Calculations on the etch step *Pd + *Br → PdBr(g) (the Pd is an adatom, and takes Br from the terrace) on Pd(111) with 1.0 Br per nm² on its terrace (1.05 nm² cell) with r2SCAN+rVV10 (remark: not checked against measurements; a higher saddle may lie on the way; r2SCAN+rVV10's magnetism here may be an artefact; the open-shell product is less sure) yield an overall activation barrier including product desorption (maximum energy increase from any state to a subsequent one) of 3.61 eV. With r2SCAN+rVV10 on rescaled rev-vdW-DF2 geometries, we obtain for outward migration of atomic hydrogen at the scandium-terminated (010) surface of ScSi (axes c < a < b, the most weakly bound atom of an adsorbed layer of 10.3 H atoms/nm² (6 per cell), with the others left on the surface, from its most stable site up to 2.15 Å deep to that on the surface) (remark: not checked against measurements) an overall activation barrier E_a (not ZPE-corrected) of 0.44 eV. Calculations on the etch step (*O)3Si(OH) + HF(g) + NH3(g) → (*O)2SiF(OH) + *OH + NH3(g) (HF breaking the Si-O back bond, with NH3 as the proton's relay) on noncrystalline SiO2 with a mixed termination of Me3SiO (2.1 per nm²) and OH (2.1 per nm²) (reacting Si initially has O nearest neighbors at 1.60, 1.61, 1.62 and 1.65 Å and loses its bond to the one at 1.61 Å, 1.45 nm² cell) with HSE06-D3(BJ)//r2SCAN+rVV10 (remark: r2SCAN+rVV10 missed its lab check on barriers; a better way to the gas may need less; a lower path may exist; a proton is already shared or passed in the adsorbed state; one patch of a glass that a learned potential made; one site of one small amorphous model) yield an overall E_a (max. rise from any state to a later one, incl. desorption) of 2.26 eV. With r2SCAN+rVV10 on rescaled rev-vdW-DF2 geometries, we obtain for inward diffusion of F at the Al-terminated RuAl(100) surface (the most weakly bound atom of an adsorbed layer of 9.8 F atoms/nm² (7 per cell), with the others left on the surface, from its most stable site on the surface to that up to 2.15 Å deep) (remark: not checked against measurements; the saddle leads to a state with another adatom moved) an overall activation barrier E_a (not ZPE-corrected) of 2.57 eV. With RPBE on rescaled rev-vdW-DF2 geometries, we obtain for inward migration of F at the NiSi2(111) surface with Si termination (weakest-bound of 3 F adatoms per supercell (5.9 atoms/nm²), from its preferred subsurface site in the top 2.58 Å to its preferred site 2.58 to 5.16 Å below the surface, others still adsorbed) (remark: not checked against measurements; a whole plane shifted sideways, so it may depend on the slab's size) an overall activation barrier E_a (not ZPE-corrected) of 0.93 eV. With RPBE//r2SCAN+rVV10, we obtain for the ligand transfer F* + In(CH3)3 → CH3* + InF(CH3)2, which hands CH3 to a top Zn atom (originally bonded to 4 F and 1 O) on fluorinated wurtzite ZnO (10-10) surface with an F coverage of 11.9 nm⁻² (1.34 nm² surface cell) (remark: r2SCAN+rVV10 missed its lab check on barriers; a higher saddle may lie on the way; a more strongly bound state lies off this path; the barrier may be largely the molecule's release from another site; the surface is metastable, as it has a lower form) an overall activation barrier including product desorption (maximum energy increase from any state to a subsequent one) of 0.71 eV. Calculations on the etch step (*N)2(*NH)SiH + HF(g) + HF(g) → (*N)(*NH)SiHF + *NH + HF(g) (HF breaking the Si-N back bond (to *N), with a second HF as the proton's relay) on β-Si3N4(0001) with 6.0 Si-H and 6.0 NH per 100 Å² (1.50 nm² surface cell) with r2SCAN+rVV10 (remark: this method missed its lab check on barriers; a better way to the gas may need less) yield an overall E_a (max. rise from any state to a later one, incl. desorption) of 0.96 eV. Calculations on outward diffusion of C at the Si-terminated C49-TiSi2(021) surface (axes a < c < b, 1.2 C atoms/nm², from its most stable site up to 2.37 Å deep to that on the surface) with RPBE on rescaled rev-vdW-DF2 geometries (remark: not checked against measurements; the real surface would probably be partly covered by its own adatoms) yield an overall activation barrier E_a (not ZPE-corrected) of 0.68 eV. With rev-vdW-DF2, we obtain for outward migration of atomic oxygen at the silicon-terminated (021) surface of ZrSi2 (lattice axes ordered c < a < b, 1.6 O/nm², outward from the preferred site in the top 2.58 Å to the preferred surface site) (remark: not checked against measurements; a lower route may have been missed) an overall activation barrier E_a (not ZPE-corrected) of 0.89 eV, a barrier zero-point correction ΔZPE of -0.03 eV and a frequency prefactor evaluated at 300 °C of 7.2e+12 s⁻¹. With HSE06-D3(BJ)//r2SCAN+rVV10, we obtain for the reaction O-H* + Ta(NMe2)5 → O-Ta(NMe2)4* + HNMe2 (first ligand exchange) on monoclinic HfO2(-111) surface, hydroxylated to 2.3 terminal OH nm⁻² and 2.3 bridging OH nm⁻², with 2.3 H2O nm⁻² (1.31 nm² surface cell) (remark: r2SCAN+rVV10 missed its lab check on barriers; the path ends above the lowest product, and the step's own rise may be far lower) an effective energy barrier including the desorption step (largest climb from any state to any later state) of 0.58 eV. With r2SCAN+rVV10 on rescaled rev-vdW-DF2 geometries, we obtain for inward migration of H at the Al3Ti(110) surface with Al termination (weakest-bound of 7 H adatoms per supercell (10.0 atoms/nm²), from its preferred subsurface site in the top 2.15 Å to its preferred site 2.15 to 5 Å below the surface, others still adsorbed) (remark: not checked against measurements) an overall activation barrier E_a (not ZPE-corrected) of 1.06 eV. With RPBE//r2SCAN+rVV10, we obtain for the ligand transfer F* + TiCl4 → Cl* + TiFCl3, which hands Cl to a top Ga atom (originally bonded to 3 F and 2 O) on β-Ga2O3(010) slab with a fluorinated surface holding 11.6 F per nm² (1.37 nm² surface cell) (remark: r2SCAN+rVV10 missed its lab check on barriers; a higher saddle may lie on the way; a lower path may exist; a more strongly bound state lies off this path; the saddle may be that of another motion; the surface is metastable, as it has a lower form) an overall activation barrier including product desorption (maximum energy increase from any state to a subsequent one) of 0.27 eV.